First-principles data

Formula	Symmetry	Theory	Result
CuMn5Br12	C2/m	r²SCAN+U+rVV10	mean Bader charge on copper atoms 0.86 e; mean Bader charge on manganese atoms 1.35 e; mean Bader charge on bromine atoms -0.63 e
ZnGaON	Pca21	r²SCAN + SOC	magnitude of the valence-band spin splitting 1 meV; conduction band spin-splitting energy 0.00 meV